First-principles data

the gas-phase reaction Mg(OtBu)2 + H2O → Mg(OH)(OtBu) + tBuOH was studied in r²SCAN-D4//PBE0-D3(BJ) (remark: not checked against measurements; the saddle lies below the separated products; the reactants first form a complex; the barrier from the reactants' complex may be much higher), where its ΔH‡ (298 K), one step, relative to separated reactants equals -94.1 kJ mol⁻¹. Within r2SCAN meta-GGA, an O atom (bonded to 2 In and 1 Zn; 3.50 Å from the defect) at an O vacancy holding two H (charge +2; as one H on metal and a hydroxyl; the missing O was bonded to 1 In and 3 Zn; nearest metals Zn at 1.9 Å, In at 1.9 Å, Zn at 2.0 Å, Zn at 3.1 Å and Zn at 3.2 Å) in amorphous InGaZnO4 of low density (4.75 g/cm³) (remark: not checked against measurements; a learned potential made the glass; without the cell's charged background, about 0.2 eV higher per unit of positive charge; with the core hole its sign may differ) is found to have an O 1s BE shift (initial state only) vs. mean O BE of the defect-free film of -0.10 eV and an initial-state ΔBE(O 1s) vs. the same atom without the defect of 0.18 eV. The complex formed by a vacant Co site and substitutional Au on the Co site in fluorite-type CoSi₂ (Fm3̄m) (at the energy minimum of the migration path) was studied in RPBE (remark: not checked against measurements), where its relaxation volume equals 7.0 Å³. scission of surface-bound Mo(C₂H₄)Cl₄ into surface-bound MoCl₄ and C₂H₄ on Mo(110) was studied in r²SCAN+rVV10//rev-vdW-DF2 (remark: this method puts whole depositions too far uphill), where its reaction energy with each species adsorbed separately equals -1.15 eV.